| Crystal | Space group | Functional | Result |
|---|---|---|---|
| C<sub>14</sub>H<sub>12</sub>ClIN<sub>2</sub>O<sub>4</sub> | P-1 | r²SCAN+rVV10 | mean C Bader volume 9.0 Å^3; mean H Bader volume 6.6 Å^3; mean O Bader volume 15.8 Å^3; mean N Bader volume 12.3 Å^3; mean I Bader volume 44.4 Å^3; mean Cl Bader volume 28.2 Å^3 |
| LaPd<sub>5</sub>Sn<sub>2</sub> | Immm | r²SCAN | mean La Bader volume 20.0 Å^3; mean Pd Bader volume 19.5 Å^3; mean Sn Bader volume 20.2 Å^3 |